Relaxed structures from a DFT study of Re on Zn's site in MgZn3Se4 (P-43m)

They can include metastable forms and reference structures, such as a clean host or a free molecule. Learned potentials proposed many of the starting structures, and made any amorphous part.

A periodic cell (Mg6ReSe24Zn17, net moment 1 μB), relaxed in DD-RSH-CAM:
48
Lattice="-5.7376 -5.7376 5.7376 -5.7376 5.7376 5.7376 -5.7376 0 -11.4751" pbc="T T T"
Se -7.193 -1.432 -10.006
Se -7.275 1.521 -7.158
Zn -8.51 -2.833 -5.807
Mg -5.729 0.04 -5.77
Mg -11.474 -5.707 -5.727
Mg -11.483 -0.054 -5.7
Zn -8.683 2.893 -5.69
Se -9.897 -4.251 -4.355
Se -7.147 -1.448 -4.301
Se -10.035 1.431 -4.259
Se -12.92 -1.533 -4.204
Re -11.455 -3.011 -2.904
Zn -14.352 -0.024 -2.859
Zn -8.595 -0.037 -2.884
Zn -2.861 -0.005 -2.875
Zn -11.464 2.879 -2.879
Zn -5.726 2.855 -2.878
Se -7.157 -4.28 -1.465
Se -10.039 -1.539 -1.535
Se -4.264 -1.471 -1.466
Se -12.898 1.438 -1.496
Se -7.204 1.448 -1.479
Se -10.006 4.307 -1.482
Zn -8.587 -2.876 -0.025
Mg -11.464 -0.051 -0.046
Mg -5.742 -0.013 -0.02
Zn -8.611 2.87 -0.023
Se -9.995 -4.275 1.446
Se -12.919 -1.475 1.449
Se -7.195 -1.467 1.449
Se -10.008 1.428 1.419
Se -4.304 1.453 1.452
Se -7.197 4.264 1.454
Zn -11.441 2.853 2.841
Zn -5.736 -2.878 2.865
Zn -14.29 0.007 2.855
Zn -8.601 -0.004 2.861
Zn -2.895 0.017 2.873
Zn -5.754 2.852 2.881
Se -7.203 -4.272 4.279
Se -10.007 -1.466 4.277
Se -4.278 -1.463 4.275
Se -7.192 1.427 4.303
Se -4.316 4.285 4.287
Zn -8.615 -2.876 5.749
Mg -11.459 -0.012 5.747
Zn -8.588 2.871 5.744
Se -9.999 1.454 7.202

A periodic cell (Mg6ReSe24Zn17, net moment 5 μB), relaxed in DD-RSH-CAM:
48
Lattice="-5.7376 -5.7376 5.7376 -5.7376 5.7376 5.7376 -5.7376 0 -11.4751" pbc="T T T"
Se -7.195 -1.459 -10.01
Se -10.029 -1.485 -7.181
Se -7.282 1.393 -7.147
Zn -8.548 -2.86 -5.771
Mg -5.714 -0.004 -5.745
Zn -8.645 2.875 -5.724
Se -9.907 -4.349 -4.349
Se -7.17 -1.464 -4.283
Se -10.023 1.445 -4.273
Re -11.465 -2.94 -2.888
Zn -8.57 0.01 -2.887
Zn -2.861 -0.018 -2.875
Zn -11.465 2.868 -2.879
Se -7.171 -4.282 -1.466
Se -4.271 -1.468 -1.463
Se -12.909 1.447 -1.484
Se -7.175 1.467 -1.467
Se -10.003 4.279 -1.479
Se -9.941 -1.436 -1.439
Zn -8.566 -2.879 0.009
Mg -11.458 -0.007 -0.015
Mg -5.736 -0.008 -0.011
Mg -0.011 -0.005 -0.007
Zn -8.6 2.868 -0.017
Se -9.991 -4.287 1.449
Se -12.907 -1.488 1.43
Se -10.002 1.459 1.445
Se -7.191 4.269 1.45
Se -7.181 -1.456 1.468
Se -4.289 1.454 1.451
Zn -11.454 -2.883 2.848
Zn -5.744 -2.879 2.875
Zn -14.281 -0.037 2.869
Zn -8.601 0.003 2.862
Zn -2.914 -0.034 2.855
Zn -11.454 2.86 2.86
Zn -5.744 2.858 2.861
Se -7.206 -4.286 4.274
Se -10.022 -1.455 4.256
Se -7.198 1.46 4.277
Se -4.292 4.272 4.269
Zn -8.634 -2.879 5.712
Mg -11.466 -0.007 5.737
Mg -5.743 -0.006 5.738
Zn -8.599 2.869 5.739
Se -7.263 -1.432 7.16
Se -10.024 1.469 7.192
Zn -8.631 0.012 8.613

A periodic cell (Mg6ReSe24Zn17, charge -3, net moment 2 μB), relaxed in DD-RSH-CAM with forces of up to 0.11 eV/Å left:
48
Lattice="-5.7376 -5.7376 5.7376 -5.7376 5.7376 5.7376 -5.7376 0 -11.4751" pbc="T T T"
Zn -8.582 0.055 -8.537
Se -7.269 1.597 -7.185
Mg -5.796 0.098 -5.834
Zn -8.749 2.801 -5.662
Mg -11.432 -5.59 -5.63
Zn -8.709 -2.792 -5.601
Se -7.142 -1.378 -4.281
Se -10.135 1.429 -4.151
Se -10.189 -4.019 -4.08
Zn -8.565 0.022 -2.854
Zn -2.872 -0.035 -2.93
Zn -11.6 2.899 -2.78
Re -11.623 -2.348 -2.649
Zn -13.571 -0.827 -2.186
Se -4.293 -1.467 -1.499
Se -7.159 1.534 -1.47
Se -10.034 4.341 -1.479
Se -9.678 -1.46 -1.338
Se -13.056 1.626 -1.337
Mg -11.66 -0.332 -0.41
Mg -5.759 -0.004 -0.029
Zn -8.691 2.849 -0.026
Zn -8.435 -2.937 0.059
Se -10.132 1.36 1.307
Se -10.022 -4.267 1.436
Se -1.481 -1.394 1.449
Se -4.309 1.45 1.438
Se -7.201 4.264 1.384
Se -13.056 -1.424 1.467
Se -7.139 -1.433 1.524
Zn -5.629 -2.884 2.845
Zn -11.52 -2.787 2.782
Zn -14.433 0.139 2.805
Zn -8.647 0.075 2.8
Zn -11.456 2.83 2.78
Zn -5.739 2.9 2.867
Se -7.174 -4.342 4.182
Se -10.039 -1.441 4.183
Se -4.308 -1.39 4.306
Se -12.843 1.404 4.263
Se -7.23 1.5 4.253
Se -4.394 4.287 4.372
Zn -8.657 -2.964 5.578
Mg -11.354 0.028 5.781
Mg -5.813 -0.017 5.792
Zn -8.662 2.858 5.788
Se -7.393 -1.493 6.916
Se -9.926 1.423 7.27

A periodic cell (Mg6ReSe24Zn17, charge +5), relaxed in DD-RSH-CAM with forces of up to 0.13 eV/Å left:
48
Lattice="-5.7376 -5.7376 5.7376 -5.7376 5.7376 5.7376 -5.7376 0 -11.4751" pbc="T T T"
Se -7.07 1.585 -7.312
Zn -8.367 -2.636 -5.962
Mg -5.579 -0.09 -5.622
Zn -8.836 3.099 -5.528
Se -10.033 1.422 -4.281
Se -12.905 4.23 -4.27
Se -10.156 -4.143 -4.151
Se -7.169 -1.485 -4.248
Se -12.844 -1.585 -4.139
Zn -8.36 0.22 -3.051
Re -11.481 -2.856 -2.861
Zn -2.868 -0.038 -2.868
Zn -11.47 2.84 -2.876
Zn -5.722 2.872 -2.784
Se -10.115 -1.582 -1.587
Se -7.185 -4.226 -1.496
Se -12.911 1.426 -1.467
Se -10.048 4.23 -1.469
Se -4.253 -1.44 -1.442
Se -7.196 1.482 -1.413
Mg -5.721 0.001 -0.012
Zn -8.614 2.866 0.037
Mg -11.55 0.076 0.123
Zn -8.387 -3.087 0.243
Se -7.225 4.296 1.441
Se -10.037 -4.246 1.516
Se -12.915 -1.49 1.483
Se -7.192 -1.414 1.451
Se -9.984 1.439 1.459
Se -4.291 1.511 1.495
Zn -3.077 -0.215 2.605
Zn -5.754 -2.861 2.783
Zn -5.862 2.86 2.848
Zn -8.609 -0.021 2.869
Zn -11.352 2.863 2.887
Zn -14.132 -0.219 3.137
Se -7.176 -4.243 4.222
Se -4.316 4.256 4.247
Se -4.299 -1.489 4.259
Se -10.027 -1.414 4.287
Se -7.231 1.438 4.278
Zn -8.832 -3.088 5.491
Mg -5.671 0.071 5.618
Mg -5.9 5.648 5.623
Zn -8.601 2.867 5.698
Mg -11.496 0.002 5.751
Se -10.02 1.485 7.15
Zn -8.86 0.224 8.79

A periodic cell (Mg6ReSe24Zn17, charge +1, net moment 2 μB), relaxed in DD-RSH-CAM:
48
Lattice="-5.7376 -5.7376 5.7376 -5.7376 5.7376 5.7376 -5.7376 0 -11.4751" pbc="T T T"
Se -7.187 -1.432 -10.008
Se -7.31 1.547 -7.149
Zn -8.479 -2.787 -5.849
Mg -5.706 0.041 -5.759
Mg -11.473 -0.049 -5.713
Zn -8.717 2.949 -5.647
Se -9.876 -4.204 -4.351
Se -7.144 -1.436 -4.308
Se -10.046 1.436 -4.265
Se -12.9 -1.57 -4.182
Re -11.464 -3.063 -2.888
Zn -8.581 -0.008 -2.92
Zn -2.859 -0.015 -2.876
Zn -5.724 2.85 -2.856
Zn -11.466 2.884 -2.878
Zn -14.359 -0.002 -2.834
Se -10.047 -1.575 -1.569
Se -7.145 -4.271 -1.47
Se -4.263 -1.474 -1.47
Se -12.888 1.437 -1.492
Se -7.216 1.44 -1.477
Se -10.01 4.305 -1.481
Zn -8.571 -2.911 -0.005
Mg -11.468 -0.049 -0.038
Mg -5.741 -0.018 -0.027
Zn -8.607 2.868 -0.015
Se -7.2 -1.468 1.436
Se -10.002 1.416 1.413
Se -9.999 -4.272 1.457
Se -12.917 -1.464 1.464
Se -4.314 1.463 1.455
Se -7.198 4.262 1.454
Zn -5.735 -2.882 2.841
Zn -2.92 -0.006 2.825
Zn -11.424 2.854 2.83
Zn -14.27 -0.011 2.904
Zn -8.6 -0.014 2.862
Zn -5.773 2.85 2.889
Se -7.197 -4.268 4.265
Se -10.003 -1.467 4.287
Se -4.28 -1.458 4.262
Se -7.198 1.416 4.309
Se -4.319 4.298 4.29
Mg -5.756 -5.7 5.741
Zn -8.631 -2.91 5.724
Zn -8.59 2.871 5.736
Mg -11.46 -0.014 5.752
Se -9.984 1.446 7.198

A periodic cell (Mg6ReSe24Zn17, charge +1, net moment 4 μB), relaxed in DD-RSH-CAM:
48
Lattice="-5.7376 -5.7376 5.7376 -5.7376 5.7376 5.7376 -5.7376 0 -11.4751" pbc="T T T"
Se -7.175 -1.429 -10.002
Se -9.969 -1.445 -7.216
Se -7.278 1.583 -7.143
Zn -8.463 -2.815 -5.858
Mg -5.708 0.058 -5.764
Zn -8.738 2.923 -5.632
Se -9.923 -4.155 -4.346
Se -7.135 -1.449 -4.317
Se -10.054 1.388 -4.249
Re -11.47 -2.865 -2.874
Zn -8.566 -0.045 -2.902
Zn -2.86 -0.045 -2.878
Zn -11.467 2.869 -2.877
Zn -5.769 2.855 -2.884
Se -4.26 -1.48 -1.455
Se -12.883 1.39 -1.504
Se -7.22 1.435 -1.478
Se -10.024 4.311 -1.489
Se -9.916 -1.592 -1.399
Mg -11.458 -0.059 -0.004
Mg -5.743 -0.018 -0.027
Zn -8.616 2.873 -0.033
Zn -8.478 -2.963 0.116
Se -10.001 1.434 1.417
Se -4.318 1.462 1.446
Se -7.199 4.256 1.437
Se -10.007 -4.288 1.486
Se -7.15 -1.455 1.492
Se -12.967 -1.446 1.466
Zn -2.886 0.033 2.821
Zn -11.422 2.859 2.84
Zn -5.689 -2.882 2.866
Zn -14.311 0.036 2.901
Zn -8.599 0.002 2.86
Zn -5.774 2.856 2.877
Se -7.187 -4.289 4.234
Se -10.047 -1.455 4.229
Se -7.197 1.432 4.303
Se -12.878 1.464 4.274
Se -4.328 4.288 4.3
Zn -8.718 -2.966 5.602
Mg -5.745 -0.061 5.728
Mg -11.456 -0.019 5.747
Zn -8.581 2.873 5.75
Mg -5.751 -5.681 5.751
Se -7.285 -1.597 7.124
Se -9.977 1.436 7.197
Zn -8.633 -0.044 8.623

A periodic cell (Mg6ReSe24Zn17, net moment 3 μB), relaxed in DD-RSH-CAM with forces of up to 0.16 eV/Å left:
48
Lattice="-5.7376 -5.7376 5.7376 -5.7376 5.7376 5.7376 -5.7376 0 -11.4751" pbc="T T T"
Se -7.188 -1.422 -9.996
Zn -8.613 0.056 -8.598
Se -9.985 -1.455 -7.202
Se -7.263 1.563 -7.161
Zn -8.496 -2.853 -5.827
Mg -5.726 0.067 -5.789
Mg -11.471 -5.671 -5.701
Mg -11.494 -0.079 -5.714
Zn -8.702 2.879 -5.664
Se -9.931 -4.178 -4.333
Se -7.133 -1.452 -4.325
Se -10.045 1.392 -4.244
Re -11.467 -2.87 -2.881
Zn -8.581 -0.075 -2.873
Zn -2.859 -0.035 -2.876
Zn -11.469 2.868 -2.878
Zn -5.754 2.855 -2.902
Se -7.15 -4.28 -1.463
Se -4.267 -1.479 -1.455
Se -12.891 1.395 -1.508
Se -7.206 1.444 -1.489
Se -10.011 4.315 -1.495
Se -9.926 -1.575 -1.421
Mg -11.448 -0.078 -0.037
Mg -5.744 -0.011 -0.023
Zn -8.614 2.873 -0.039
Zn -8.513 -2.92 0.072
Se -10.012 1.437 1.41
Se -4.31 1.457 1.446
Se -7.193 4.259 1.439
Se -9.997 -4.295 1.467
Se -12.953 -1.46 1.451
Se -7.154 -1.455 1.493
Zn -14.321 0.053 2.845
Zn -11.442 2.858 2.838
Zn -5.703 -2.88 2.884
Zn -8.598 0.015 2.858
Zn -5.755 2.857 2.883
Se -10.043 -1.452 4.226
Se -7.196 -4.292 4.254
Se -7.188 1.436 4.31
Se -4.329 4.284 4.309
Zn -8.687 -2.92 5.644
Mg -11.454 -0.01 5.744
Zn -8.583 2.873 5.76
Se -7.28 -1.575 7.145
Se -9.991 1.444 7.209
Zn -8.619 -0.073 8.599

A periodic cell (Mg6ReSe24Zn17, net moment 5 μB), relaxed in DD-RSH-CAM:
48
Lattice="-5.7376 -5.7376 5.7376 -5.7376 5.7376 5.7376 -5.7376 0 -11.4751" pbc="T T T"
Se -10.017 -1.484 -7.178
Se -7.265 1.403 -7.163
Zn -8.554 -2.875 -5.763
Mg -5.716 -0.003 -5.75
Zn -8.644 2.861 -5.729
Se -9.931 -4.335 -4.329
Se -7.171 -1.467 -4.288
Se -10.024 1.436 -4.272
Se -12.93 4.275 -4.271
Re -11.468 -2.871 -2.878
Zn -8.562 0.008 -2.888
Zn -2.861 -0.025 -2.877
Zn -11.467 2.86 -2.877
Se -7.17 -4.285 -1.466
Se -4.269 -1.472 -1.46
Se -12.912 1.437 -1.483
Se -7.169 1.469 -1.468
Se -10.006 4.276 -1.482
Se -9.922 -1.428 -1.42
Zn -8.555 -2.889 0.022
Mg -11.459 -0.009 -0.009
Mg -5.736 -0.013 -0.011
Mg -0.008 -0.002 -0.002
Zn -8.602 2.865 -0.023
Se -12.92 -1.485 1.425
Se -10.001 1.46 1.448
Se -4.289 1.452 1.449
Se -7.192 4.264 1.444
Se -9.992 -4.29 1.451
Se -7.175 -1.462 1.475
Zn -11.463 -2.879 2.837
Zn -5.734 -2.878 2.883
Zn -14.293 -0.028 2.867
Zn -8.599 0.002 2.86
Zn -2.904 -0.028 2.855
Zn -11.454 2.861 2.861
Zn -5.743 2.861 2.859
Se -10.024 -1.461 4.246
Se -7.205 -4.289 4.27
Se -7.197 1.461 4.272
Se -4.291 4.271 4.273
Zn -8.643 -2.889 5.697
Mg -11.463 -0.013 5.733
Mg -5.742 -0.009 5.731
Zn -8.595 2.865 5.742
Se -7.278 -1.428 7.141
Se -10.028 1.469 7.19
Zn -8.637 0.008 8.61

A periodic cell (Mg6ReSe24Zn17, charge +2, net moment 3 μB), relaxed in DD-RSH-CAM:
48
Lattice="-5.7376 -5.7376 5.7376 -5.7376 5.7376 5.7376 -5.7376 0 -11.4751" pbc="T T T"
Mg -5.79 0.055 -11.417
Se -7.2 -1.46 -9.999
Se -7.288 1.557 -7.278
Se -10.026 -1.472 -7.177
Zn -8.481 -2.779 -5.814
Mg -5.681 0.055 -5.803
Mg -11.493 -0.045 -5.713
Zn -8.73 2.961 -5.67
Se -7.11 -1.426 -4.333
Se -10.039 1.429 -4.283
Se -9.92 -4.183 -4.2
Se -13.027 -1.553 -4.171
Zn -8.484 0.064 -2.983
Re -11.476 -2.879 -2.876
Zn -2.866 -0.018 -2.873
Zn -11.472 2.869 -2.873
Zn -5.726 2.861 -2.862
Se -9.928 -1.559 -1.574
Se -4.262 -1.468 -1.466
Se -12.908 1.431 -1.463
Se -7.201 1.462 -1.469
Se -10.009 4.277 -1.483
Mg -11.458 -0.045 -0.031
Mg -5.751 -0.025 -0.034
Zn -8.607 2.865 -0.001
Zn -8.483 -2.986 0.066
Se -12.92 -1.474 1.435
Se -9.997 1.409 1.412
Se -10.011 -4.272 1.456
Se -7.194 -1.458 1.453
Se -4.354 1.462 1.472
Se -7.209 4.268 1.457
Zn -2.985 -0.066 2.77
Zn -11.396 2.863 2.824
Zn -5.745 -2.874 2.854
Zn -8.604 -0.012 2.865
Zn -5.811 2.862 2.903
Zn -14.221 -0.067 2.962
Se -7.197 -4.272 4.274
Se -10.017 -1.457 4.277
Se -7.211 1.41 4.316
Se -12.853 1.463 4.257
Se -4.365 4.312 4.324
Zn -8.726 -2.985 5.662
Zn -8.601 2.867 5.729
Mg -11.46 -0.024 5.764
Se -10.01 1.466 7.198
Zn -8.727 0.068 8.713

A periodic cell (Mg6ReSe24Zn17, charge +1, net moment 4 μB), relaxed in HSE06:
48
Lattice="-5.7376 -5.7376 5.7376 -5.7376 5.7376 5.7376 -5.7376 0 -11.4751" pbc="T T T"
Se -7.181 -1.432 -9.999
Se -9.965 -1.452 -7.225
Se -7.29 1.574 -7.149
Zn -8.464 -2.813 -5.862
Mg -5.708 0.056 -5.757
Zn -8.734 2.926 -5.63
Se -9.908 -4.164 -4.343
Se -7.146 -1.458 -4.311
Se -10.048 1.401 -4.245
Re -11.469 -2.885 -2.876
Zn -8.566 -0.04 -2.904
Zn -2.861 -0.046 -2.877
Zn -11.467 2.876 -2.878
Zn -5.767 2.853 -2.881
Se -7.146 -4.268 -1.463
Se -4.254 -1.488 -1.462
Se -12.886 1.403 -1.511
Se -7.226 1.445 -1.481
Se -10.017 4.307 -1.493
Se -9.913 -1.591 -1.412
Mg -11.457 -0.056 -0.003
Mg -5.746 -0.022 -0.028
Zn -8.617 2.875 -0.029
Zn -8.485 -2.958 0.111
Se -9.993 1.442 1.429
Se -4.314 1.469 1.446
Se -7.207 4.248 1.447
Se -9.998 -4.28 1.494
Se -12.97 -1.453 1.472
Se -7.159 -1.466 1.497
Zn -2.894 0.029 2.815
Zn -11.425 2.858 2.843
Zn -5.693 -2.883 2.864
Zn -14.302 0.029 2.906
Zn -8.6 -0.004 2.861
Zn -5.772 2.856 2.877
Se -7.199 -4.28 4.227
Se -10.04 -1.465 4.225
Se -7.204 1.441 4.293
Se -4.316 4.28 4.293
Zn -8.714 -2.959 5.609
Mg -5.753 -5.681 5.742
Mg -5.742 -0.057 5.726
Zn -8.581 2.875 5.749
Mg -11.454 -0.021 5.75
Se -7.288 -1.594 7.135
Se -9.973 1.446 7.202
Zn -8.632 -0.039 8.625

A periodic cell (Mg6ReSe24Zn17, charge +1, net moment 4 μB), relaxed in DD-RSH-CAM:
48
Lattice="-5.7376 -5.7376 5.7376 -5.7376 5.7376 5.7376 -5.7376 0 -11.4751" pbc="T T T"
Mg -5.766 0.005 -11.416
Se -7.27 1.39 -7.327
Se -10.07 -1.522 -7.14
Mg -5.694 0.011 -5.808
Zn -8.618 2.894 -5.792
Zn -8.567 -2.848 -5.706
Mg -11.49 -0.014 -5.696
Se -7.137 -1.43 -4.314
Se -9.997 1.478 -4.321
Se -9.927 -4.349 -4.169
Se -13.023 -1.406 -4.146
Zn -8.479 0.113 -2.965
Re -11.467 -2.873 -2.879
Zn -2.861 0.012 -2.872
Zn -11.461 2.861 -2.88
Se -9.917 -1.404 -1.598
Se -4.266 -1.46 -1.486
Se -7.154 1.492 -1.461
Se -9.984 4.244 -1.474
Se -12.932 1.482 -1.442
Mg -11.449 -0.008 -0.054
Zn -8.565 -2.908 -0.042
Mg -5.739 -0.022 -0.022
Zn -8.593 2.856 0.017
Se -9.993 -4.276 1.412
Se -12.863 -1.515 1.391
Se -7.22 -1.465 1.429
Se -10 1.423 1.438
Se -4.312 1.44 1.474
Se -7.198 4.278 1.47
Zn -2.992 -0.135 2.809
Zn -11.431 2.861 2.834
Zn -11.41 -2.879 2.861
Zn -5.792 -2.873 2.865
Zn -14.205 -0.131 2.912
Zn -8.601 -0.018 2.865
Zn -5.765 2.863 2.881
Se -12.886 1.444 4.243
Se -7.204 -4.276 4.317
Se -9.99 -1.462 4.298
Se -7.195 1.427 4.287
Se -4.324 4.303 4.299
Zn -8.607 2.856 5.701
Zn -8.639 -2.903 5.765
Mg -11.463 -0.014 5.753
Se -10.049 1.502 7.188
Se -7.214 4.235 7.196
Zn -8.724 0.119 8.692
